First-principles data

We ran r²SCAN on MnFeCo2Ni4 (space group Pmm2) and found that its magnetic moment is 1.6 μB/atom.
When Co₃Ni₃GeSi₅ (space group Pmm2, no. 25) is calculated with TASK, the magnetic moment is 0.1 μB/atom.
We ran optB86b-vdW on Ce₂AsCl₂I (space group P4mm, no. 99) and found that its magnetic moment is 0.3 μB/atom.
When CuAlF₅ (space group Immm, no. 71) is calculated with HSE06, the magnetic moment is 0.1 μB/atom.
We ran r²SCAN on Mo2IrCo2Pt3 (space group Pmm2) and found that its magnetic moment is 0.6 μB/atom.
When CoNi2Pd2 (space group I4/mmm) is calculated with PBEsol, the magnetic moment is 0.7 μB/atom.
When MnIr₂Si (space group Fm-3m, no. 225) is calculated with LDA, the magnetic moment is 1.1 μB/atom.
When Np₂Pt₂Tl (space group P4/mbm, no. 127) is calculated with PBEsol (remark: not the ground state), the magnetic moment is 1.5 μB/atom.
We ran TM on SrCu₂SbF₈ (space group P-1, no. 2) and found that its magnetic moment is 0.1 μB/atom.
We ran r²SCAN on Fe₆CoSi (space group P4/mmm, no. 123) (+1.5% (110) biaxial strain) and found that its magnetic moment is 2.1 μB/atom.
We ran HSE06 on CmO₂ (space group Fm-3m, no. 225) (-1% (111) biaxial strain) and found that its magnetic moment is 2.0 μB/atom.
We ran MGGAC on Na2AlNiO4 (space group P2/m) (remark: not the ground state) and found that its magnetic moment is 0.0 μB/atom.
We ran HSE06 on GdCuSTe (space group R-3m, no. 166) and found that its magnetic moment is 1.8 μB/atom.
When MnPtSeS3 (space group Cm) is calculated with rev-vdW-DF2, the magnetic moment is 0.5 μB/atom.
We ran TASK on Ce₂HfN₂S₂ (space group I4/mmm, no. 139) and found that its magnetic moment is 0.3 μB/atom.
We ran HSE06 on VFeGaC (space group P-3m1, no. 164) and found that its magnetic moment is 0.6 μB/atom.
We ran PBEsol on MnFe₅Al₄ (space group P4/mmm, no. 123) (remark: doubtful) and found that its magnetic moment is 0.2 μB/atom.
When Ag₄Au₅Mn (space group P2/m, no. 10) is calculated with BEEF-vdW (remark: not the ground state), the magnetic moment is 0.4 μB/atom.
When ErPdO₂ (space group R-3m, no. 166) is calculated with PBEsol, the magnetic moment is 0.8 μB/atom.
When Co₂MnNi₆ (space group C2/m, no. 12) is calculated with HSE06, the magnetic moment is 1.4 μB/atom.
When Ce₂GeBr₂ (space group P-3m1, no. 164) is calculated with rev-vdW-DF2+SOC, the magnetic moment is 0.3 μB/atom.
We ran PBEsol on Re₄Fe₂PtPd₃ (space group P4mm, no. 99) (using the Re₄Fe₂PtNi₃ cell parameters) and found that its magnetic moment is 0.3 μB/atom.
When VCu₈ (space group I4/mmm, no. 139) is calculated with r²SCAN (remark: not the ground state), the magnetic moment is 0.3 μB/atom.
We ran TPSS on VPd₃ (space group Fmmm, no. 69) (+2% (001) biaxial strain) and found that its magnetic moment is 0.0 μB/atom.